Simulation summary

According to PBEsol, AgAu₅In₄Sb₄ (P1̄, no. 2) has a volume of 23 Å3/atom.
According to r2SCAN, Ag2Au5 (R-3m) has a volume of 17 Å3/atom.